{"compound": "BrClH₂Na₄O₂", "space_group": "Pm, monoclinic", "system": "ε_[010] = -1%, uniaxial", "method": "r2SCAN", "lowest optical phonon frequency at Γ (imaginary shown as negative) [1/cm]": 65.42}
{"compound": "silver thiophosphate", "space_group": "P4̄3m, cubic", "system": "+1.5% biaxial strain parallel to (111)", "method": "PET-MAD-S 1.6 (machine-learned potential)", "lowest optical phonon frequency at Γ (imaginary shown as negative) [1/cm]": 19.86}
{"compound": "CuHfIn", "space_group": "P6₃mc, hexagonal", "method": "optB88-vdW", "lowest optical phonon frequency at Γ (imaginary shown as negative) [1/cm]": 95.76}
{"compound": "As₂BaMgSr", "space_group": "Cmc2₁, orthorhombic", "method": "MACE-MPA-0 (machine-learned potential)", "lowest optical phonon frequency at Γ (imaginary shown as negative) [1/cm]": 61.34}
{"compound": "CdPPt₅", "space_group": "P4/mmm, tetragonal", "method": "r2SCAN", "lowest optical phonon frequency at Γ (imaginary shown as negative) [1/cm]": 57.79}
{"compound": "2H-silver", "system": "-2% biaxial strain parallel to (112̄0)", "method": "PET-OMat-S (machine-learned potential)", "lowest optical phonon frequency at Γ (imaginary shown as negative) [1/cm]": 62.37}
{"compound": "AsCl₂F", "space_group": "Cm, monoclinic", "system": "P = 4.5 GPa", "method": "rVV10", "lowest optical phonon frequency at Γ (imaginary shown as negative) [1/cm]": 90.64}
{"compound": "ordered In₀.₂₅Ga₀.₇₅Sb", "space_group": "Cm, monoclinic", "method": "PET-OMat-S (machine-learned potential)", "lowest optical phonon frequency at Γ (imaginary shown as negative) [1/cm]": 34.20}
{"compound": "BaMnO₆W", "space_group": "P312, trigonal", "system": "ε_[112̄0] = +1%, uniaxial", "method": "PBEsol", "lowest optical phonon frequency at Γ (imaginary shown as negative) [1/cm]": 64.66}
{"compound": "S₅Te₃TiW₃", "space_group": "P3m1, trigonal", "method": "r2SCAN+D3(BJ)", "lowest optical phonon frequency at Γ (imaginary shown as negative) [1/cm]": 16.10}
{"compound": "AlInO₃", "space_group": "C2/m, monoclinic", "method": "r2SCAN+D3(BJ)", "lowest optical phonon frequency at Γ (imaginary shown as negative) [1/cm]": 103.8}
{"compound": "As₂Li₃Y", "space_group": "P3̄m1, trigonal", "method": "PBEsol", "lowest optical phonon frequency at Γ (imaginary shown as negative) [1/cm]": 128.8}